Simulation summary

Crystal & Space group & System & Functional & Remark & Top optical phonon [cm-1] \\
\hline
Sn₃Ge₃N₈ & C2 & - & PET-OMAD-S (machine-learned potential) & without LO-TO splitting & 791 \\
SnMgO₂ & P4mm & under an applied pressure of 2 GPa & PET-OMat-S+D3(BJ) (machine-learned potential) & without LO-TO splitting & 615 \\
TaTiHfN₃ & P3m1 & - & PET-OMAD-S (machine-learned potential) & without LO-TO splitting & 584 \\
Sr₂KAsI₂ & P6̄m2 & - & DFT (PBE) & without LO-TO splitting & 171 \\